Computed values

P-type conduction in calcium dioxide (CaO$_{2}$) (Immm) was studied in r²SCAN + SOC, where its highest power factor over relaxation time (300 K) equals 12 ×10¹⁰ W/(m K² s), its highest power factor over relaxation time (600 K) equals 38 ×10¹⁰ W/(m K² s) and its highest power factor over relaxation time (900 K) equals 63 ×10¹⁰ W/(m K² s). P-type conduction in Sr$_{3}$SiO (Imma) was studied in r²SCAN + SOC (remark: The undoped crystal's own electrons and holes change the coefficient by 10 μV/K or more up to 10¹⁸ per cm³ at 600 K and up to 10¹⁹ at 900 K, and the second set's often at heavier doping and lower temperature too. Those values hang on the gap, and on giving electrons and holes the same relaxation time. r2SCAN usually makes a gap too narrow. HSE06 gives these bands a gap of 0.58 eV), where its highest power factor over relaxation time (300 K) equals 7.2 ×10¹⁰ W/(m K² s), its highest power factor over relaxation time (600 K) equals 20 ×10¹⁰ W/(m K² s) and its highest power factor over relaxation time (900 K) equals 35 ×10¹⁰ W/(m K² s).